DFT results

monoclinic diarsenic triselenide, C_{As}, Wyckoff position 4e, coordinated by 3 Se at 2.42 Å on average | G₀W₀@r²SCAN + r²SCAN+rVV10 relaxation energies (remark: not converged with the cell's size; not checked against measurements) | transition level ε(0/+) measured from the VBM: 0.69 eV | transition level ε(-/0) measured from the VBM: 1.53 eV
o-hafnium(IV) oxide in Pca2_1, no. 29, nearest-neighbor H_{i}–H_{i} pair, charge +1, spin 1/2, about C1 symmetry, nucleus: O with 4 Hf at 2.12 to 2.21 Å, 2.55 Å from the atom with the most spin | PBEsol on HSE06 geometries (remark: this charge is never the stable one; the electron may be partly the host's own) | ¹⁷O A_iso: -11.5 MHz | anisotropic part b of the ¹⁷O hyperfine interaction (A∥ = a_iso + 2b): -3.94 MHz | ¹⁷O quadrupole coupling constant: -1.35 MHz | Voronoi spin population of the atom: 0.038 electrons